Relaxed structures from a DFT study of interstitial O near the interface of amorphous Al2O3 on β-Ga2O3(-201)

They can include metastable forms and reference structures, such as a clean host or a free molecule. Learned potentials proposed many of the starting structures, and made any amorphous part.

A periodic cell (Al48Ga60O163, charge +2), relaxed in HSE06:
271
Lattice="10.5862 0 0 0.3246 10.5813 0 0 0 25.3893" pbc="T T T"
Al 0.433 9.928 0.041
Ga 5.947 8.684 0.146
Ga 3.656 6.651 0.24
Ga 7.821 0.148 0.442
Ga 9.864 2.253 0.36
Ga 1.667 4.242 0.408
O 3.358 4.848 0.794
O 5.429 6.942 0.779
O 7.598 9.069 1.018
O 0.984 2.667 1.05
O 0.378 5.509 1.062
O 4.739 9.954 1.104
O 9.579 0.471 1.174
O 3.867 1.906 1.24
O 6.192 4.01 1.155
O 8.369 6.128 1.175
O 6.64 1.435 1.256
O 2.59 7.693 1.288
O 10.468 8.494 1.317
O 1.828 10.426 1.313
O 8.809 3.387 1.415
Ga 6.446 5.888 2.015
Ga 4.324 3.764 2.075
Ga 2.062 1.608 2.224
Ga 1.023 7.188 2.246
Ga 8.678 8.029 2.193
Ga 3.192 9.278 2.172
Ga 5.051 0.8 2.42
Ga 7.26 2.905 2.479
Ga 9.371 4.947 2.484
Ga 10.835 10.114 2.634
O 2.751 3.217 3.146
O 4.923 5.314 3.103
O 7.105 7.368 3.143
O 3.305 0.388 3.295
O 5.5 2.525 3.331
O 9.889 6.717 3.261
O 7.66 4.636 3.362
O 2.066 6.035 3.426
O 4.278 8.19 3.415
O 1.479 8.836 3.407
O 9.243 9.459 3.445
O 0.612 1.088 3.473
O 6.447 10.259 3.501
O 8.314 1.772 3.601
O 10.517 3.933 3.571
Ga 3.778 6.498 3.946
Ga 5.977 8.541 4.005
Ga 9.998 2.271 4.144
Ga 1.655 4.362 4.059
Ga 7.782 0.109 4.151
Ga 3.212 0.518 5.149
Ga 9.777 6.875 5.132
Ga 5.398 2.641 5.188
Ga 7.579 4.762 5.208
Ga 1.4 8.95 5.244
O 4.909 0.958 5.717
O 9.279 5.206 5.732
O 0.867 7.279 5.743
O 3.081 9.434 5.75
O 7.087 3.082 5.759
O 4.254 3.835 5.947
O 1.518 4.487 5.93
O 3.689 6.602 5.858
O 5.881 8.705 5.892
O 7.701 0.254 5.995
O 2.087 1.71 5.968
O 9.886 2.391 5.997
O 6.437 5.954 5.956
O 8.636 8.046 5.956
O 10.817 10.161 5.987
Ga 4.876 5.38 6.926
Ga 1.926 6.231 6.946
Ga 7.076 7.488 6.942
Ga 4.122 8.35 6.924
Ga 0.522 1.138 6.964
Ga 8.125 2.031 7.011
Ga 2.703 3.254 6.953
Ga 10.309 4.144 6.982
Ga 9.251 9.588 6.968
Ga 6.276 10.483 6.968
O 2.551 7.783 7.944
O 9.337 0.781 7.998
O 6.567 1.448 8.002
O 0.945 2.907 7.985
O 8.75 3.577 8.02
O 3.14 5.03 7.983
O 0.371 5.662 7.996
O 5.303 7.127 7.967
O 7.479 9.225 7.988
O 4.735 9.892 7.969
O 1.555 0.081 8.218
O 3.742 2.209 8.212
O 5.908 4.338 8.233
O 8.096 6.437 8.237
O 10.281 8.534 8.225
Ga 3.26 0.517 8.719
Ga 1.402 8.968 8.729
Ga 5.429 2.653 8.771
Ga 7.597 4.769 8.799
Ga 9.802 6.851 8.768
Ga 9.245 0.905 9.84
Ga 0.845 3.04 9.83
Ga 3.049 5.146 9.839
Ga 5.227 7.246 9.813
Ga 7.397 9.349 9.838
O 0.343 1.369 10.417
O 2.535 3.479 10.416
O 9.073 9.815 10.427
O 4.723 5.604 10.476
O 6.893 7.686 10.463
O 3.166 0.645 10.595
O 5.351 2.781 10.648
O 10.272 4.22 10.633
O 1.882 6.323 10.639
O 9.71 6.978 10.65
O 4.071 8.425 10.617
O 1.297 9.091 10.602
O 6.248 10.577 10.59
O 8.103 2.1 10.651
O 7.509 4.902 10.694
Ga 1.404 0.281 11.589
Ga 6.534 1.52 11.613
Ga 3.589 2.42 11.638
Ga 8.73 3.644 11.639
Ga 0.323 5.749 11.637
Ga 2.489 7.874 11.592
Ga 10.134 8.732 11.631
Ga 4.685 10.008 11.55
Ga 5.762 4.522 11.712
Ga 7.958 6.622 11.704
O 2.053 1.796 12.635
O 2.921 9.611 12.624
O 10.767 10.278 12.62
O 4.791 1.2 12.688
O 6.999 3.296 12.738
O 4.193 3.959 12.677
O 0.736 7.524 12.736
O 8.583 8.169 12.662
O 9.184 5.395 12.764
O 6.389 6.069 12.823
O 5.726 8.987 12.796
O 7.56 0.456 12.86
O 9.756 2.591 12.873
O 1.341 4.68 12.861
O 3.467 6.859 12.92
Ga 9.273 0.892 13.316
Ga 5.154 7.353 13.303
Ga 0.888 2.987 13.368
Ga 3.016 5.151 13.429
Ga 7.419 9.351 13.38
Al 2.834 9.745 14.372
Al 4.727 1.249 14.472
Al 6.997 3.312 14.513
Al 0.663 7.622 14.518
Al 9.277 5.452 14.557
O 4.481 10.193 14.882
O 6.367 1.723 15
O 1.38 0.259 15.142
O 8.612 3.872 15.127
O 0.292 5.977 15.107
O 2.23 8.245 15.115
O 9.153 0.955 15.179
O 0.822 2.899 15.211
O 5.804 4.485 15.217
O 8.161 6.687 15.236
O 5.424 7.465 15.175
O 2.982 5.073 15.251
O 10.127 8.794 15.306
O 7.322 9.414 15.267
O 3.63 2.33 15.39
Al 6.51 6.107 15.442
Al 1.958 1.73 16.011
Al 5.491 9.138 16.047
Al 7.365 0.625 16.108
Al 4.152 3.936 16.099
Al 10.679 10.382 16.07
Al 9.732 2.693 16.193
Al 8.668 8.359 16.274
Al 1.459 5.161 16.44
Al 2.363 8.3 16.913
O 5.645 0.104 17.027
O 0.151 1.352 17.109
O 8.014 2.151 17.088
O 10.571 4.155 17.165
O 3.946 9.056 17.196
O 8.688 10.099 17.23
O 6.77 5.98 17.301
O 1.536 6.785 17.35
O 2.801 4.192 17.413
O 1.072 9.441 17.436
O 2.635 1.026 17.555
O 9.313 7.303 17.634
O 6.442 8.177 17.555
O 5.291 3.651 17.719
O 5.812 6.896 17.735
Al 4.104 0.102 17.925
Al 6.994 3.129 18.182
Al 1.098 0.413 18.293
Al 8.317 6.086 18.415
O 8.336 4.312 18.669
Al 0.36 7.496 18.688
Al 7.811 0.404 18.82
Al 3.905 4.129 18.76
Al 10.157 4.1 18.854
O 6.602 1.756 19.214
Al 6.516 8.264 19.414
O 10.465 5.783 19.504
O 4.337 0.4 19.675
O 4.149 5.564 19.722
O 2.022 7.849 19.671
O 0.393 2.902 19.832
O 7.497 6.81 19.774
O 4.795 8.333 19.808
O 7.527 9.594 19.776
O 9.13 0.665 19.885
O 10.257 8.595 19.926
O 1.149 0.155 19.96
O 3.463 2.91 19.957
Al 3.514 7.142 20.226
Al 5.166 2.008 20.313
Al 1.899 3.073 20.778
Al 10.495 1.262 20.919
O 5.784 3.67 20.945
Al 1.17 9.091 20.893
Al 9.041 9.596 20.934
Al 4.319 9.732 20.864
Al 0.249 5.815 21.275
Al 4.996 5.256 21.372
Al 7.963 6.481 21.477
O 1.629 4.684 21.589
O 9.186 5.194 21.82
O 2.845 9.399 21.81
O 1.528 1.837 21.923
O 4.018 6.8 21.885
O 10.57 10.228 21.929
O 5.34 1.427 21.99
O 0.829 7.302 22
O 8.616 8.023 21.966
O 6.352 6.241 22.064
O 5.512 9.287 22.08
O 9.456 2.191 22.229
O 8.113 10.545 22.331
O 4.233 4.336 22.734
Al 6.129 0.033 22.771
Al 5.562 3.086 22.78
Al 8.846 3.697 22.922
Al 5.423 7.628 22.872
Al 2.601 4.772 23.128
Al 9.224 0.647 23.247
O 7.143 3.673 23.48
Al 3.045 9.397 23.61
Al 1.696 1.724 23.661
Al 0.924 7.346 23.741
Al 8.585 8.282 23.726
O 6.871 7.948 23.996
O 3.009 0.529 24.097
O 1.999 3.421 24.101
O 2.145 6.117 24.197
O 9.814 7.019 24.249
O 4.22 8.155 24.207
O 0.207 1.02 24.346
O 1.468 8.927 24.271
O 5.24 2.387 24.415
O 9.707 4.14 24.406
O 9.383 9.723 24.411
O 6.152 10.474 24.507
O 8.24 1.666 24.677
Al 4.449 0.947 25.157
Al 6.783 2.853 25.16
Al 9.55 5.636 25.313

A periodic cell (Al48Ga60O162), relaxed in r2SCAN:
270
Lattice="10.5862 0 0 0.3246 10.5813 0 0 0 25.3893" pbc="T T T"
Al 0.465 9.924 0.031
Ga 5.97 8.675 0.125
Ga 3.68 6.652 0.22
Ga 7.832 0.136 0.423
Ga 9.881 2.245 0.35
Ga 1.691 4.229 0.446
O 3.38 4.849 0.822
O 5.451 6.935 0.786
O 7.607 9.068 1.035
O 0.985 2.665 1.088
O 0.399 5.508 1.072
O 4.766 9.949 1.104
O 9.595 0.462 1.18
O 3.882 1.905 1.239
O 6.207 4.013 1.16
O 8.39 6.13 1.162
O 6.656 1.428 1.264
O 2.613 7.688 1.284
O 10.493 8.486 1.309
O 1.852 10.423 1.313
O 8.814 3.383 1.403
Ga 6.462 5.878 2.022
Ga 4.345 3.757 2.087
Ga 2.083 1.596 2.23
Ga 1.044 7.182 2.247
Ga 8.696 8.018 2.185
Ga 3.217 9.271 2.168
Ga 5.073 0.789 2.421
Ga 7.275 2.895 2.483
Ga 9.388 4.943 2.477
Ga 10.849 10.108 2.63
O 4.944 5.305 3.128
O 2.769 3.206 3.162
O 7.127 7.355 3.156
O 3.322 0.382 3.297
O 5.509 2.523 3.332
O 9.901 6.713 3.257
O 7.672 4.636 3.354
O 2.08 6.026 3.424
O 4.296 8.184 3.413
O 1.496 8.829 3.407
O 0.636 1.072 3.487
O 9.265 9.442 3.453
O 6.464 10.251 3.504
O 8.336 1.76 3.592
O 10.53 3.924 3.564
Ga 3.791 6.493 3.956
Ga 5.995 8.532 4.014
Ga 10.017 2.261 4.148
Ga 1.667 4.354 4.07
Ga 7.802 0.098 4.154
Ga 9.761 6.891 5.13
Ga 3.199 0.531 5.154
Ga 5.384 2.657 5.192
Ga 7.566 4.778 5.204
Ga 1.389 8.962 5.248
O 4.903 0.966 5.709
O 7.084 3.088 5.739
O 9.274 5.213 5.719
O 0.859 7.285 5.736
O 3.076 9.44 5.745
O 4.227 3.855 5.928
O 1.498 4.496 5.931
O 6.416 5.976 5.933
O 3.673 6.615 5.86
O 8.616 8.068 5.94
O 5.872 8.72 5.893
O 7.697 0.267 5.991
O 2.068 1.728 5.958
O 9.879 2.396 5.993
O 10.8 10.175 5.975
Ga 4.86 5.394 6.935
Ga 4.109 8.362 6.935
Ga 0.511 1.145 6.984
Ga 8.117 2.036 7.005
Ga 2.686 3.265 6.971
Ga 10.299 4.154 6.982
Ga 1.908 6.244 6.954
Ga 7.064 7.5 6.954
Ga 9.242 9.597 6.985
Ga 6.266 10.493 6.967
O 9.328 0.784 8
O 6.556 1.458 7.99
O 0.926 2.911 7.99
O 8.742 3.582 8.001
O 3.113 5.036 7.977
O 0.358 5.671 8
O 5.291 7.139 7.962
O 2.538 7.79 7.953
O 7.472 9.243 7.983
O 4.725 9.902 7.971
O 1.552 0.072 8.207
O 3.735 2.203 8.192
O 5.904 4.332 8.189
O 8.099 6.435 8.203
O 10.281 8.531 8.216
Ga 3.249 0.52 8.747
Ga 5.415 2.659 8.775
Ga 7.587 4.772 8.788
Ga 9.789 6.857 8.797
Ga 1.392 8.971 8.77
Ga 2.98 5.18 9.848
Ga 5.188 7.277 9.827
Ga 7.361 9.389 9.847
Ga 9.213 0.923 9.857
Ga 0.798 3.063 9.851
O 0.325 1.371 10.399
O 2.501 3.491 10.389
O 4.677 5.611 10.405
O 6.88 7.709 10.409
O 9.053 9.822 10.419
O 5.876 0.044 10.559
O 3.129 0.667 10.607
O 8.059 2.139 10.604
O 5.307 2.802 10.633
O 10.232 4.268 10.619
O 7.481 4.909 10.647
O 1.823 6.367 10.648
O 4.024 8.466 10.602
O 1.263 9.112 10.629
O 9.67 7.011 10.662
Ga 1.366 0.305 11.628
Ga 6.505 1.558 11.62
Ga 3.543 2.444 11.65
Ga 8.685 3.682 11.644
Ga 2.459 7.9 11.639
Ga 4.66 10.037 11.581
Ga 5.71 4.547 11.672
Ga 0.262 5.787 11.701
Ga 7.908 6.644 11.697
Ga 10.092 8.753 11.673
O 2.002 1.837 12.63
O 4.139 3.994 12.634
O 6.313 6.099 12.646
O 2.895 9.634 12.649
O 10.726 10.3 12.64
O 4.751 1.212 12.689
O 6.954 3.306 12.699
O 8.539 8.18 12.694
O 7.552 0.475 12.809
O 9.747 2.596 12.808
O 9.106 5.416 12.764
O 0.68 7.551 12.787
O 5.728 8.999 12.763
O 1.319 4.715 12.857
O 3.465 6.885 12.921
Ga 9.24 0.932 13.343
Ga 5.172 7.359 13.332
Ga 0.842 3.037 13.39
Ga 7.397 9.394 13.422
Ga 2.996 5.183 13.451
Al 2.828 9.733 14.418
Al 4.695 1.24 14.497
Al 6.934 3.346 14.495
Al 8.997 5.502 14.633
Al 0.53 7.635 14.606
O 4.481 10.178 14.915
O 6.343 1.735 14.964
O 1.352 0.274 15.136
O 8.6 3.781 15.057
O 5.68 4.437 15.138
O 10.689 5.984 15.126
O 5.46 7.492 15.143
O 2.155 8.248 15.138
O 9.141 0.982 15.191
O 0.791 2.934 15.219
O 2.904 5.086 15.259
O 7.334 9.541 15.266
O 3.575 2.344 15.353
O 9.999 8.787 15.444
Al 6.411 6.053 15.694
Al 1.932 1.756 16.004
Al 7.331 0.709 16.126
Al 4.133 3.95 16.116
Al 5.617 9.08 16.13
Al 10.643 10.397 16.101
Al 9.683 2.723 16.201
Al 1.379 5.151 16.424
Al 8.529 8.543 16.626
Al 2.379 8.305 16.938
O 5.67 0.161 17.047
O 0.149 1.385 17.119
O 7.981 2.24 17.08
O 10.521 4.168 17.179
O 3.993 9.047 17.222
O 5.516 5.881 17.282
O 1.519 6.786 17.33
O 6.843 8.193 17.349
O 8.74 10.252 17.296
O 2.706 4.178 17.416
O 1.098 9.474 17.434
O 2.64 1.046 17.544
O 6.823 5.182 17.491
O 5.123 3.348 17.721
O 9.317 7.219 17.694
Al 4.124 0.148 17.898
Al 6.953 3.271 18.148
Al 1.115 0.438 18.284
Al 8.211 5.988 18.358
Al 3.856 4.093 18.722
Al 0.377 7.409 18.702
Al 7.803 0.5 18.869
Al 10.227 4.1 18.897
O 8.459 4.27 18.877
Al 6.6 8.263 19.116
O 6.659 1.852 19.252
O 10.689 5.74 19.551
O 2.098 7.878 19.633
O 4.377 0.414 19.66
O 4.128 5.507 19.735
O 7.463 6.793 19.719
O 4.904 8.314 19.714
O 7.548 9.597 19.738
O 9.154 0.661 19.921
O 0.452 2.871 19.86
O 10.306 8.572 19.916
O 1.174 0.163 19.955
O 3.482 2.909 20.002
Al 3.602 7.141 20.131
Al 5.192 2.037 20.293
Al 1.937 3.06 20.816
Al 4.407 9.691 20.796
Al 10.536 1.259 20.915
Al 1.233 9.094 20.855
Al 9.065 9.578 20.887
O 5.811 3.694 20.979
Al 0.318 5.803 21.306
Al 5.018 5.273 21.361
Al 7.977 6.479 21.398
O 1.656 4.645 21.675
O 9.228 5.213 21.821
O 4.083 6.852 21.825
O 2.91 9.413 21.772
O 8.65 8.008 21.93
O 10.61 10.216 21.933
O 5.38 1.449 21.99
O 1.567 1.815 21.956
O 0.897 7.305 22.003
O 6.402 6.22 22.08
O 5.542 9.296 22.082
O 9.494 2.192 22.243
O 8.145 10.525 22.332
Al 6.157 0.046 22.751
Al 5.604 3.11 22.773
O 4.285 4.384 22.782
Al 5.479 7.627 22.834
Al 8.887 3.717 22.901
Al 9.261 0.631 23.224
Al 2.643 4.745 23.175
O 7.191 3.685 23.496
Al 3.101 9.396 23.563
Al 1.737 1.706 23.681
Al 0.976 7.355 23.736
Al 8.625 8.276 23.681
O 6.917 7.947 23.994
O 3.054 0.518 24.104
O 2.057 3.393 24.156
O 2.19 6.118 24.22
O 9.864 7.025 24.242
O 4.268 8.149 24.198
O 1.525 8.936 24.264
O 0.239 1.013 24.362
O 5.274 2.401 24.419
O 9.755 4.137 24.404
O 9.416 9.711 24.41
O 6.198 10.481 24.506
O 8.262 1.657 24.68
Al 4.488 0.955 25.151
Al 6.822 2.867 25.156
Al 9.582 5.643 25.299
